DFT results

When N on O's site near the interface of amorphous HfO2 on amorphous InGaZn4O7 (2.7 Å into the amorphous InGaZn4O7 from interface 1) is calculated with r²SCAN (remark: one site in one model; a metastable level in HSE06; the glass itself may hold the carrier; includes a wider rearrangement of the stack; the same calculation in HSE06 missed its lab check), the E(+2/+1) − EV, with EV of amorphous InGaZn4O7 is 1.11 eV.